Simulation summary

1. orthorhombic Sc₆Ru₄FeCo in Pmmm, 1/1 SL: PET-OMat-S (machine-learned potential) enthalpy of formation -0.4 eV per atom
2. Nb2MoCu in P4/mmm: DFT-PBEsol volume per atom 16 A^3/atom
3. tetragonal Ta₂Pd in P4/nmm: DFT-r2SCAN lattice parameter along the a axis 3.298 angstrom, cell parameter along the c axis 9.360 angstrom, crystallographic density D_x 15.28 g/cm3, mean nearest-neighbour (NN) spacing 2.751 angstrom, average distance between Ta and its 14 nearest neighbours 3.009 angstrom
4. Nb6GeSb in Pm-3, 1 + 1 superlattice: PET-OMat-S (machine-learned potential) Hill shear modulus 53.90 GPa, modulus of elasticity (Hill average) 145.5 GPa, highest zone-center phonon frequency of the computed cell 212.4 cm⁻¹, VRH Poisson's ratio 0.350, isotropic aggregate V_P 5.203 km/s, transverse sound velocity v_t of the polycrystalline aggregate 2.499 km/s
5. LaBrClI in Pm, 1 + 1 superlattice: DFT-PBEsol enthalpy of formation -2.2 eV per atom
6. MnRu2Sb in P4/mmm: PET-OMat-S (machine-learned potential) C44 105.2 GPa, VRH Poisson's ratio 0.297, isotropic aggregate V_P 5.506 km/s, transverse sound velocity v_t of the polycrystalline aggregate 2.961 km/s, θ_D from the mean sound velocity 396.6 K
7. monoclinic Y₂Co₃RuSi₂Ge₂ in Pm, 2/2 SL: PET-OMat-S (machine-learned potential) volume per atom 16 A^3/atom
8. TaAlSi in P21/m, 4 + 4 superlattice: DFT-r2SCAN mean density of states in a window of roughly ±0.4 eV centred on E_F 0.337 states/eV per atom